DFT results

* bare a-InGaZnO4 surface, recoil ejection of Zn from the surface, one trajectory with 11.84 eV imparted along the outward normal to Zn lying 1.55 Å below the uppermost atom and held to the surface by 3 Zn-O bonds, 1.16 nm² surface cell at 0 K: r2SCAN molecular dynamics (remark: a learned potential made the glass) out-of-plane kinetic energy of the zinc atom at 83.82 fs 2.28 eV, out-of-plane kinetic energy of the zinc atom at 104.82 fs 1.82 eV, out-of-plane kinetic energy of the zinc atom at 128.82 fs 1.54 eV